{"compound": "Rb2LiCoCl6 (11-20)", "space_group": "P-3m1", "system": "10.3 Å film", "method": "r2SCAN+rVV10", "CBM depth below vacuum [eV]": 5.2}
{"compound": "Sr2AuN (110)", "space_group": "P2_1/m", "system": "8.9 Å film", "method": "HSE06", "CBM depth below vacuum [eV]": 1.8}
{"compound": "NaH3O2", "space_group": "Pbca", "system": "sheet, 1 layer", "method": "HISS", "CBM depth below vacuum [eV]": 0.8}
{"compound": "RbGaPH (11-20)", "space_group": "P3m1", "system": "3.9 Å film", "method": "HSE06", "CBM depth below vacuum [eV]": 1.1}
{"compound": "CsGaCl3 (010)", "space_group": "P-1", "system": "6.6 Å film", "method": "r2SCAN", "CBM depth below vacuum [eV]": 1.6}
{"compound": "wurtzite-derived Mg2SbN3 (100)", "system": "15.4 Å film", "method": "HSE12", "CBM depth below vacuum [eV]": 2.7}
{"compound": "Cs2TlVSe4", "space_group": "I-42m", "system": "(100) surface, 12.7 Å film", "method": "HISS", "CBM depth below vacuum [eV]": 3.3}
{"compound": "Ga2Ge2O7 (010)", "space_group": "P2_1/c", "system": "14.6 Å film", "method": "PBEsol", "CBM depth below vacuum [eV]": 5.8}
{"compound": "Ni2P2O7 (110)", "space_group": "C2/m", "system": "14.9 Å film", "method": "r2SCAN", "remark": "not the ground state", "CBM depth below vacuum [eV]": 5.0}
{"compound": "antipolar orthorhombic ZrO2 (010)", "system": "15.1 Å film", "observed": "ZrO2 (phase not stated): electron affinity = 2.07 eV", "method": "PBEsol", "CBM depth below vacuum [eV]": 3.6}
{"compound": "CsAuTe2Se (001)", "space_group": "C2/c", "system": "11.4 Å film", "method": "PBEsol", "CBM depth below vacuum [eV]": 3.7}
{"compound": "ordered Mg0.25Cd0.25Zn0.5Te (11-20)", "space_group": "P3m1", "system": "8.8 Å film", "method": "r2SCAN", "CBM depth below vacuum [eV]": 3.3}